Simulation summary

crystal, symmetry, functional, ⟨d⟩ from the Ni site to its 2 NNs [Å]
PbNiCo2O4 (lead nickel cobalt oxide), P2/m, PBEsol, 1.999